First-principles data

| Crystal | Symmetry | Method | Result |
|---|---|---|---|
| tetragonal Ag2 S1 Se1 Sr1 | I4cm | r2SCAN+rVV10 | energy above hull 126 meV/atom; cohesive energy 3.76 eV/atom; density 5.47 g/cm³ |
| hexagonal Cl9 Rb3 Ru2 | P63/mmc | r2SCAN+rVV10 shifted to the HSE06 gap | refractive index at 589 nm (across c) 1.72; refractive index at 589 nm (along c) 1.94 |